Compound  Case  Method  Remark  Energy released per atom on forming the adsorbed cluster from free gas-phase atoms (positive if exothermic) [eV]
Sn_2 on unpassivated Ge(100) p(2×2) (buckled-dimer reconstruction)  most stable configuration found, no reaction with the surface  rev-vdW-DF2  the same calculation in r2SCAN+rVV10 missed its lab check; the program warned about an electronic state  3.36
a 4-atom Pd cluster on a free monolayer of MoS2, with one top S in 16 missing  lowest form found, unreacted with the surface  r2SCAN+rVV10 in VASP  this method missed its lab check; the flat form isn't level  3.35
manganese cluster (n = 5) on a monolayer MoTe2 support  most stable configuration found, no reaction with the surface  DFT (PBEsol)  the same calculation in r2SCAN+rVV10 missed its lab check; rests on an intact structure that is metastable against reacting with the surface; a cluster changed between flat and heaped in this method; its magnetic state differs between methods; the flat form isn't level  2.30
Bi_2 cluster on H-terminated 4H-SiC(0001) (one H per top-layer Si atom)  most stable configuration found, no reaction with the surface  rev-vdW-DF2  the same calculation in r2SCAN+rVV10 missed its lab check  1.60
a 4-atom Nb cluster on monolayer WS2  lowest form found, unreacted with the surface  r2SCAN+rVV10 in VASP  this method missed its lab check  3.99
Sn_2 on F-terminated TiN(111), F filling every site of the next N layer  most stable configuration found, no reaction with the surface  RPBE  the same calculation in r2SCAN+rVV10 missed its lab check; an idealized termination  1.21
supported Nb_3 cluster on bare GaN(10-10)  most stable configuration found, no reaction with the surface  DFT (PBEsol)  the same calculation in r2SCAN+rVV10 missed its lab check; the program warned about an electronic state; the flat form isn't level  5.89
4-atom tin cluster supported on monolayer HfS2 in the 1T phase  most stable configuration found, no reaction with the surface  DFT (PBEsol)  the same calculation in r2SCAN+rVV10 missed its lab check; the program warned about an electronic state  2.91
Co_2 on unpassivated Si(100) p(2×2) (buckled-dimer reconstruction)  most stable configuration found, no reaction with the surface  HSE06+D3(BJ)//r2SCAN+rVV10  the same calculation in r2SCAN+rVV10 missed its lab check; an atom lies within the surface; the lowest form lies wholly beneath the top layer; rests on an intact structure that is metastable against reacting with the surface  2.78
3-atom tin cluster supported on monolayer PtSe2 in the 1T phase  most stable configuration found, no reaction with the surface  DFT (PBEsol)  the same calculation in r2SCAN+rVV10 missed its lab check; the program warned about an electronic state  2.67